Simulation summary

[GGA-PBEsol] Zr7ScPb8 (space group Cm): density of states within about 0.4 eV of the Fermi level = 0.472 states/eV per atom, energy of mixing from ScPb and ZrPb in the Pnma structure = -0.774 meV/atom
[MACE-MPA-0 (machine-learned potential)] Hf3ZrO8 (space group I-42m): formation energy = -3.64 eV/atom
[evGW0@r²SCAN] In3Ga3Se5Te (space group P3m1), Tl at the In position (site 3 of 3), substitution level 1/9: calculated widest gap near the Fermi level = 1.339 eV, calculated gap between filled and empty levels = 1.339 eV
[BEEF-vdW] La3Co2Ge4 (space group C2/m) (remark: doubtful: it includes the strain energy of another functional's geometry): formation energy = -0.63 eV/atom
[HSE] TaNb7P8 (space group Cmm2), neutral Ta on the Nb site (site 3 of 4), 32 atoms per supercell: density of states within about 0.4 eV of the Fermi level = 0.143 states/eV per atom
[r²SCAN] Co2FeSi (space group Fm-3m), Sb substituting for Si, 1 in 8 (remark: doubtful): density of states within about 0.4 eV of the Fermi level = 0.415 states/eV per atom, spin polarisation near the Fermi level = -33.17 %
[HSE] InAlSe2 (space group P-1), (010) surface, 15.1 Å film: calculated band gap = 1.40 eV
[r²SCAN] Mg2Cd2SeTe3 (space group Amm2): mean electron effective mass = 0.16 m_e
[HSE] Au4Ag2Sn3 (space group C2/m): calculated band gap = 0.00 eV
[HSE] VNiP (space group P-62m), Fe at the Ni position, substitution level 1/9: substitution energy = 1.43 eV
[vdW-DF-cx] AgCu6 (space group Immm), (010) surface, 3.5 Å film: work function = 4.42 eV
[GGA-PBEsol] Ba3Ti2InO9 (space group P-3m1), neutral vacancy on the Ti sublattice, 30 atoms per supercell: density of states within about 0.4 eV of the Fermi level = 0.437 states/eV per atom, spin polarisation near the Fermi level = -44.52 %, net spin moment of the cell = 5.982 μB, largest spin moment on one atom = 0.893 μB
[GGA-PBEsol] Cs2ZnSnSe4 (space group I-42m): hole mass (harmonic mean over directions) = 0.555 m_e, shear modulus (Hill average) = 11.59 GPa, Young's modulus (Hill average) = 29.54 GPa, elastic constant C11 = 36.85 GPa, elastic constant C12 = 11.29 GPa, elastic constant C13 = 7.49 GPa
[GGA-PBEsol] Zr3Ir2AuAl3 (space group P-62m): volume = 17.4 Å³/atom
[GGA-PBEsol] V3Rh2Pt(110) surface (space group P4/mmm), 5.7 Å thick layer: work function = 4.78 eV
[MACE-MPA-0 (machine-learned potential)] RhNi3Pt (space group Cm): shear modulus (Hill average) = 88.56 GPa, Young's modulus (Hill average) = 234.0 GPa, highest zone-centre vibration of the computed cell = 213.7 cm⁻¹, energy of mixing from RhNi4 and RhPt4 in the I4/m structure = -31.02 meV/atom, Poisson's ratio (Hill average) = 0.321, longitudinal speed of sound in a polycrystal = 5.214 km/s
[MACE-MPA-0+D3(BJ) (machine-learned potential)] AgZnGaTe3 (space group Cm) (remark: without LO-TO splitting): highest zone-center phonon frequency = 213 cm-1
[HSE] Hf3TiO8 (space group Pm), N at the O position (site 4 of 8), substitution level 1/32: substitution energy = 5.09 eV
[HSE06+D3(BJ)] TaMoSe4 (space group Pm), two-dimensional structure, N = 3 layers: density of states within about 0.2 eV of the Fermi level = 0.352 states/eV per atom
[HSE] Mn2Te3(10-11) surface (space group P6_3/mcm), 4.0 Å thick layer: net magnetic moment = 1.60 μB/atom
[GGA-PBEsol] Ta16AgAu (space group C2/m): bulk modulus = 207 GPa
[r²SCAN+SOC] HfCuGe2 (space group P4/nmm), Ti at the Hf position, substitution level 1/8: substitution energy = 0.37 eV
[PET-OMat-S (machine-learned potential)] Y3Pd2Sn3 (space group P31m), Co at the Pd position, substitution level 1/6: substitution energy = 1.54 eV
[GGA-PBEsol] In4SbAs3Sn4S4 (space group R3m): formation energy = -0.20 eV/atom
[GGA-PBEsol] TaNiGe (space group Pnma), (010) surface, 3.7 Å film: density of states within about 0.2 eV of the Fermi level = 1.056 states/eV per atom
[r²SCAN] Ti5AgAl4 (space group P4/mmm), neutral vacancy on the Ag sublattice, 40 atoms per supercell: density of states within about 0.4 eV of the Fermi level = 0.862 states/eV per atom
[r²SCAN] AgZnGa (space group P3m1), (11-20) surface, 8.8 Å film: calculated band gap = 0.00 eV
[r²SCAN+SOC] TaRh2(001) surface (space group Cmcm), 7.8 Å thick layer (remark: doubtful: it includes the strain energy of another functional's geometry): surface energy = 2.71 J/m2
[GGA-PBEsol] Y5PtSe4(100) surface (space group I4/mmm), 6.0 Å thick layer: calculated band gap = 0.00 eV
[HSE] BaAsF(001) surface (space group Cmcm), 4.3 Å thick layer: calculated band gap = 0.00 eV
[HISS] Sc2GaAlN4(010) surface (space group C2/m), 7.7 Å thick layer: calculated smallest direct gap = 2.608 eV
[PET-MAD-S 1.6 (machine-learned potential)] Mg2Ag3In(11-20) surface (space group P-3m1), 9.4 Å thick layer: surface energy = 0.81 J/m2